First-principles data

monoclinic ZrO2 [P21/c], Ca on Zr's site next to Si on Zr's site, charge -1, spin 1/2, about C1 symmetry, nucleus: O with 1 O at 2.13 Å and 3 Zr at 2.18 to 2.26 Å, with the most spin
functional: HSE06
remark: this charge is never the stable one
¹⁷O A_iso: -71.5 MHz
uniaxial hyperfine constant b of the oxygen-17 nucleus (A∥ = a + 2b): -103 MHz
¹⁷O C_Q: -10.7 MHz
electric field gradient asymmetry parameter: 0.10
N↑ − N↓ in the atom's Voronoi cell: 0.658 electrons
spin-up minus spin-down s occupation in the atom's PAW sphere: 0.013 electrons

cubic yttrium oxide [Ia-3, cubic], Ni atom occupying an Y lattice site, charge 0, spin 1/2, on the Y site with 6 O at a mean 2.28 Å, about Ci symmetry, nucleus: O with 1 Ni at 2.00 Å and 3 Y at 2.32 to 2.37 Å, 2.0 Å from the atom with the most spin, mean of 2 alike
functional: PBEsol on HSE06 geometries
¹⁷O A_iso: -5.54 MHz
uniaxial hyperfine constant b of the oxygen-17 nucleus (A∥ = a + 2b): 0.84 MHz
¹⁷O C_Q: -5.86 MHz
N↑ − N↓ in the atom's Voronoi cell: -0.007 electrons

antiferrodistortive strontium titanate, Ag atom occupying a Ti lattice site, charge 0, spin 1/2, about C1 symmetry, nucleus: O with 1 Ag at 1.97 Å, 1 Ti at 2.02 Å and 3 Sr at 2.59 to 2.83 Å, 1.97 Å from the atom with the most spin
functional: DD-PBE0 on HSE06 geometries
remark: this charge is never the stable one; some of the distortion may be the host's own
¹⁷O A_iso: -13.1 MHz
uniaxial hyperfine constant b of the oxygen-17 nucleus (A∥ = a + 2b): -6.99 MHz
¹⁷O C_Q: -9.45 MHz
N↑ − N↓ in the atom's Voronoi cell: 0.038 electrons

baddeleyite-type hafnium oxide, Lu–Ti complex (Lu_{Hf}–Ti_{Hf}), charge 0, spin 1/2, about C1 symmetry, nucleus: O with 1 Ti at 1.82 Å, 1 Hf at 2.19 Å and 1 Lu at 2.24 Å, 2.58 Å from the atom with the most spin
functional: HSE06
¹⁷O A_iso: -15.1 MHz
uniaxial hyperfine constant b of the oxygen-17 nucleus (A∥ = a + 2b): -14.7 MHz
N↑ − N↓ in the atom's Voronoi cell: 0.089 electrons
spin-up minus spin-down s occupation in the atom's PAW sphere: 0.002 electrons
p-orbital spin population in the atom's PAW sphere: 0.079 electrons

alpha-alumina [R-3c, rhombohedral], Ge–Hf complex (Ge_{Al}–Hf_{Al}), charge +1, spin 1/2, about C3 symmetry, nucleus: O with 4 Al at 1.86 to 1.98 Å, 4.91 Å from the atom with the most spin, mean of 3 alike
functional: HSE06
remark: this charge is never the stable one
¹⁷O A_iso: -3.63 MHz
uniaxial hyperfine constant b of the oxygen-17 nucleus (A∥ = a + 2b): -0.84 MHz
¹⁷O C_Q: 2.88 MHz
electric field gradient asymmetry parameter: 0.43
N↑ − N↓ in the atom's Voronoi cell: 0.005 electrons
p-orbital spin population in the atom's PAW sphere: 0.003 electrons

alpha-quartz silica, S–S complex (S_{O}–S_{O}), charge +1, spin 1/2, about C2 symmetry, nucleus: O with 2 Si at 1.60 to 1.62 Å, 3.08 Å from the atom with the most spin, mean of 2 alike
functional: HSE06
¹⁷O A_iso: 0.99 MHz
uniaxial hyperfine constant b of the oxygen-17 nucleus (A∥ = a + 2b): -0.39 MHz
¹⁷O C_Q: -5.52 MHz
electric field gradient asymmetry parameter: 0.21
N↑ − N↓ in the atom's Voronoi cell: 0.002 electrons
p-orbital spin population in the atom's PAW sphere: 0.001 electrons

4H-silicon carbide [P63mc, hexagonal], O–Ti complex (O_{C}–Ti_{Si}), 4H polytype, charge +1, spin 1/2, on the hexagonal site of C and the quasi-cubic site of Si, about Cs symmetry, nucleus: O with 3 Si at 1.90 to 1.92 Å and 1 Ti at 2.13 Å, part of the defect, 2.13 Å from the atom with the most spin
functional: DD-PBE0 on HSE06 geometries
¹⁷O A_iso: -3.40 MHz
uniaxial hyperfine constant b of the oxygen-17 nucleus (A∥ = a + 2b): -2.83 MHz
¹⁷O C_Q: 4.09 MHz
N↑ − N↓ in the atom's Voronoi cell: 0.037 electrons

rutile titanium dioxide [P42/mnm, tetragonal], F–F complex (F_{O}–F_{O}), charge +1, spin 1/2, about C1 symmetry, nucleus: O with 3 Ti at 1.90 to 2.03 Å, 2.03 Å from the atom with the most spin
functional: PBEsol on HSE06 geometries
remark: this charge is never the stable one
¹⁷O A_iso: 3.70 MHz
uniaxial hyperfine constant b of the oxygen-17 nucleus (A∥ = a + 2b): -1.37 MHz
¹⁷O C_Q: 0.99 MHz
N↑ − N↓ in the atom's Voronoi cell: 0.008 electrons